- Hf2InBiO8 [P2]: DD-r2SCANH with spin-orbit coupling DD-r²SCANH direct–fundamental gap difference Eg,dir − Eg 0.01 eV